Task: estimate the r2SCAN result for PbHg4CdZn3Sn3O16 (P2).
Answer: formation energy -1.22 eV/atom

Task: estimate the r2SCAN+rVV10 result for Y(0001) on CaF2(110) (fluorite structure).
Answer: spacing 2.55 Å

Q: What does r2SCAN+rVV10 with HSE06 band edges give for a MgAg (110) [Pm-3m]/Bi2In4S9 (001) [P21/m] Schottky contact (remark: this method failed a lab check: a barrier's change between two metals on one substrate)?
A: The electron barrier is 0.612 eV and the hole barrier is 1.69 eV.

Q: What does r2SCAN+rVV10 with HSE06 band edges give for a MoB (001) [I41/amd]/KCl (100) [Fm-3m] Schottky contact (remark: this method failed a lab check: a barrier's change between two metals on one substrate)?
A: The electron barrier is 2.03 eV and the hole barrier is 4.56 eV.

Task: estimate the r2SCAN+rVV10 result for the SrS (100) [Fm-3m]/CdTe (100) [F-43m] interface.
Answer: work of separation 0.451 J/m², shortest distance across 2.60 Å and interface dipole -1.44 eV

Task: estimate the r2SCAN+rVV10 with HSE06 band edges result for the ZnS (100) [F-43m]/AlInAs2 (001) [P-4m2] [zincblende (100)] interface.
Answer: valence offset (film less substrate) -1.01 eV and conduction offset (film less substrate) 0.996 eV

Q: What does r2SCAN give for Fe6Be2H (Fm-3m)?
A: The volume is 9.9 Å³/atom.

Q: What does r2SCAN+rVV10 give for the NaBr (100) [Fm-3m]/GaSb (110) [F-43m] interface?
A: The work of separation is 0.228 J/m², the shortest distance across is 2.93 Å and the interface dipole is -0.897 eV.

Task: estimate the r2SCAN+rVV10 result for the Ba2BiSbO6 (11-20) [R-3]/SiO2 (100) [I-42d] interface.
Answer: shortest distance across 1.58 Å

Q: What does r2SCAN+rVV10 give for the Ar (100) [Fm-3m]/BaSnF6 (10-10) [R-3] interface?
A: The work of separation is 0.0952 J/m², the shortest distance across is 3.07 Å and the interface dipole is -0.191 eV.

Q: What does r2SCAN+rVV10 give for the MgO (100) [Fm-3m]/SiC (110) [F-43m] interface?
A: The work of separation is 1.85 J/m², the shortest distance across is 1.74 Å and the interface dipole is -2.40 eV.

Task: estimate the r2SCAN+rVV10 result for MgInF3 (#221).
Answer: shear modulus 41 GPa and Young's modulus 104 GPa

Task: estimate the r2SCAN result for DyScRu4Si2C2 (#38).
Answer: formation energy -0.66 eV/atom

Task: estimate the r2SCAN result for NbW9 (#65).
Answer: theoretical band gap 0.00 eV

Q: What does r2SCAN+rVV10 with HSE06 band edges give for an Ag (111) [Fm-3m]/CuAlS2 (110) [I-42d] Schottky contact (remark: this method failed a lab check: a barrier's change between two metals on one substrate)?
A: The electron barrier is 1.74 eV and the hole barrier is 1.40 eV.

Task: estimate the r2SCAN+rVV10 with HSE06 band edges result for Fm-3m Al(110) on Pnma NdRhO3(001) (remark: this method failed a lab check: a barrier's change between two metals on one substrate; 4f levels left out).
Answer: electron barrier 0.952 eV and hole barrier 1.31 eV

Task: estimate the HSE06+SOC result for the GaAs0.375Sb0.625/In0.1875Al0.75Ga0.0625As heterojunction, (001) orientation, at the in-plane lattice constant of InP.
Answer: electron barrier from the first layer into the second 0.224 eV, hole barrier from the first layer into the second 0.844 eV, theoretical first layer's gap 0.648 eV and theoretical second layer's gap 1.72 eV

Task: estimate the r2SCAN+rVV10 with HSE06 band edges result for the CdBr2 (0001) [P63mc] [4H polytype]/CsS (101) [Immm] interface, coincidence cell 2.
Answer: valence offset (film less substrate) -3.57 eV and conduction offset (film less substrate) -2.38 eV

Task: estimate the r2SCAN+rVV10 result for the Rb2HgO2 (001) [I4/mmm]/Ge (100) [Fd-3m] interface, coincidence cell 2.
Answer: work of separation 0.229 J/m², shortest distance across 3.56 Å and interface dipole -1.74 eV

Task: estimate the r2SCAN+rVV10 result for a film of Y (0001) on LiF (001) (remark: this method failed a lab check: a work of adhesion's change between two substrates).
Answer: work of separation 0.310 J/m², work of adhesion (at most twice the metal's surface energy) 0.307 J/m² and contact angle 138 degrees

Q: What does r2SCAN give for Na3CuTa4O12 (#6)?
A: The shear modulus is 91 GPa and the Young's modulus is 226 GPa.

Q: What does r2SCAN+rVV10 with HSE06 band edges give for a ThIr5 (0001) [P6/mmm]/MgPSe3 (0001) [R-3] Schottky contact (remark: this method failed a lab check: a barrier's change between two metals on one substrate)?
A: The electron barrier is 1.67 eV and the hole barrier is 1.34 eV.

Q: What does r2SCAN+rVV10 give for the ScF3 (110) [Pm-3m]/BiFeO3 (11-20) [R3c] interface?
A: The work of separation is 1.83 J/m², the shortest distance across is 1.97 Å and the interface dipole is 1.02 eV.

Task: estimate the r2SCAN+rVV10 result for Fm-3m YP(100) on Fm-3m BaO(100) (remark: this method failed a lab check: work of separation).
Answer: work of separation 1.15 J/m²

Task: estimate the r2SCAN+rVV10 with HSE06 band edges result for the CdS (110) [F-43m]/TlBiS2 (10-14) [R-3m] interface, coincidence cell 2.
Answer: valence offset (film less substrate) -1.05 eV and conduction offset (film less substrate) 0.665 eV

Q: What does r2SCAN+rVV10 give for the GaF3 (01-12) [R-3c]/Bi2Se3 (0001) [R-3m] interface?
A: The work of separation is 0.214 J/m², the shortest distance across is 2.91 Å and the interface dipole is 0.259 eV.

Task: estimate the r2SCAN+rVV10 result for the V2C (111) [Pbcn]/CaO (100) [Fm-3m] interface (remark: this method failed a lab check: work of separation).
Answer: work of separation 1.91 J/m²

Task: estimate the r2SCAN result for TiTaRe2 (#225).
Answer: bulk modulus 272 GPa

Task: estimate the r2SCAN+rVV10 with HSE06 band edges result for Pbam PbZrO3(001) on C2/c Li3TaO4(001).
Answer: valence offset (film less substrate) 1.01 eV and conduction offset (film less substrate) -1.61 eV

Task: estimate the r2SCAN+rVV10 result for I4/mmm In(110) on Pnma PbBr2(100) (remark: this method failed a lab check: work of separation).
Answer: work of separation 0.303 J/m²

Task: estimate the r2SCAN+rVV10 with HSE06 band edges result for the NaCl (100) [Fm-3m]/Na3AgO2 (001) [Ibam] interface.
Answer: valence offset (film less substrate) -2.92 eV and conduction offset (film less substrate) 1.47 eV

Task: estimate the HSE06+SOC result for the In0.5Al0.1875Ga0.3125As/In0.875Ga0.125As0.125P0.875 heterojunction, (001) orientation, at the in-plane lattice constant of InP.
Answer: electron barrier from the first layer into the second 0.0602 eV, hole barrier from the first layer into the second 0.248 eV, theoretical first layer's gap 0.931 eV and theoretical second layer's gap 1.24 eV